Compound  Space group  System  Method  Remark  Result
α-quartz GeO$_{2}$  -  point defect Ni$_\text{i}$  DD-RSH-CAM  a lower state may be missing; a charge may not be stable; the carriers may be the host's own; this method missed its lab check  maximum stable charge state 4 e
ordered Ga$_{0.5}$Al$_{0.5}$Sb  P$\bar{4}$m2  point defect H$_\text{i}$, alloy with an ordered atomic arrangement  r²SCAN+rVV10 with HSE06 band edges  a lower state may be missing  maximum stable charge state 1 e; lower end of the stable charge-state range -1 e
rhombohedral TiBaO$_{3}$  R3m  point defect Ar$_\text{i}$  r²SCAN with HSE06 band edges  the carriers may be the host's own; a lower state may be missing; the guest may have taken a host atom's site; a further charge may be stable  maximum stable charge state 3 e
zinc-blende AlP  F-43m  Mn on Al's site  HSE06  this method missed its lab check  maximum stable charge state 1 e; lower end of the stable charge-state range -1 e
3C-SiC  F$\bar{4}$3m  point defect Au$_\text{i}$  DD-RSH-CAM  a lower state may be missing; a charge may not be stable; the guest may have taken a host atom's site; this method missed its lab check  maximum stable charge state 3 e
cadmoselite (CdSe)  -  point defect Pb$_\text{Cd}$  DD-RSH-CAM  a further charge may be stable  maximum stable charge state 2 e; lower end of the stable charge-state range 0.00 e
MgZn7Se8  F-43m  F on Se's site, an ordered alloy, on the 16e site with 3 Zn + 1 Mg neighbours at a mean 2.47 Å  HSE06  this method missed its lab check  maximum stable charge state 1 e; lower end of the stable charge-state range -1 e
stibnite (Sb$_{2}$S$_{3}$)  -  point defect As$_\text{Sb}$, Wyckoff position 4c, coordinated by 5 S at an average distance of 2.70 Å  r²SCAN+rVV10 with HSE06 band edges  a charge may not be stable; a further charge may be stable  maximum stable charge state 2 e; lower end of the stable charge-state range -2 e